{"formula": "B2 HfRu", "sg": "Pm-3m", "xc": "DFT (r2SCAN)", "incompressibility [GPa]": 209}
{"formula": "TiFe", "sg": "Pm-3m", "xc": "DFT (r2SCAN)", "incompressibility [GPa]": 207}